Calculated properties

When hafnium substituting for vanadium (Hf_V) (next to 2 Ti, 3 V and 9 W) in trigonal Ti2V5W5 (space group P3m1, no. 156) (sublattice concentration 1/15) is calculated with DFT (r2SCAN), the electronic density of states near the Fermi level (within about 0.4 eV) is 1.136 states/eV per atom.

We ran DFT-PBEsol on Cu substituting for Fe in L10 NiFe (space group P4/mmm) (1 in 16) and found that its electronic density of states near the Fermi level (within about 0.4 eV) is 0.815 states/eV per atom, its spin polarization near the Fermi level is -29.83 %, its net spin magnetic moment per cell is 48.73 μB and its max. atomic spin moment ms is 2.677 μB.

We ran r2SCAN+SOC on Mg substituting for Ti (site 2 of 4) in Ti7CuAl6 (space group P2/m) (1 in 14) (remark: doubtful: it includes the strain energy of another functional's geometry) and found that its substitution energy E_sub is 0.94 eV.

We ran hybrid DFT (HSE06) on the (110) surface of NiAlP (space group F-43m) (11.5 Å film) and found that its E_vac − EF is 4.28 eV.

We ran DFT (LDA) on the (10-10) face of trigonal WMoC (space group P-3m1, no. 164) (film thickness 5.3 Å) (remark: doubtful: it includes the strain energy of another functional's geometry) and found that its surface energy per unit area is 3.57 J/m².

We ran optB88-vdW on the (110) face of tetragonal NbCrN (space group P4/nmm, no. 129) (film thickness 6.4 Å) (remark: doubtful: it includes the strain energy of another functional's geometry) and found that its surface energy per unit area is 2.40 J/m².

We ran DFT (r2SCAN) on bromine substituting for iodine (BrI) in rhombohedral Cs2ScTlI6 (space group R-3, no. 148) (sublattice concentration 1/18) and found that its substitution energy E_sub is -0.64 eV.

When tetragonal HfSb2 (space group I4/mcm, no. 140) is calculated with DFT (LDA), the calculated electronic band gap is 0.00 eV.